* HfTiAl in P63/mmc: TPSS density of states within about 0.2 eV of the Fermi level 1.081 states/eV per atom
* trigonal ordered Ba0.5Sr0.5ZnSn in P-3m1, #164, (0001) plane strained biaxially by -2.4%: DFT-PBEsol volume 28.2 Å³ per atom